{"compound": "gaseous V(SMe)4⁺", "system": "singlet, cation of: tetrakis(methanethiolato)vanadium", "method": "ωB97X-D3(BJ)", "zero-point energy [eV]": 4.325}
{"compound": "gaseous SiCpF2⁻", "system": "singlet, anion of: (cyclopentadienyl)difluorosilicon", "method": "ωB97X-D3(BJ)", "zero-point energy [eV]": 2.391}
{"compound": "gaseous WCl5(NiPr2)⁻", "system": "doublet, anion of: pentachloro(diisopropylamido)tungsten", "method": "ωB97X-D3(BJ)", "zero-point energy [eV]": 5.565}
{"compound": "gaseous Se(NH2)(NHtBu)⁺", "system": "doublet, cation of: amido(tert-butylamido)selenium", "method": "ωB97X-D3(BJ)", "remark": "the ion is at best metastable", "zero-point energy [eV]": 4.507}
{"compound": "gaseous Sc(NEtMe)2(OH)⁻", "system": "doublet, anion of: bis(ethylmethylamido)(hydroxo)scandium", "method": "ωB97X-D3(BJ)", "zero-point energy [eV]": 6.263}
{"compound": "gaseous VEt4", "system": "name: tetraethylvanadium", "method": "ωB97X-D3(BJ)", "zero-point energy [eV]": 6.948}
{"compound": "gaseous V(OH)(OEt)3⁺", "system": "singlet, cation of: triethoxo(hydroxo)vanadium", "method": "ωB97X-D3(BJ)", "zero-point energy [eV]": 6.171}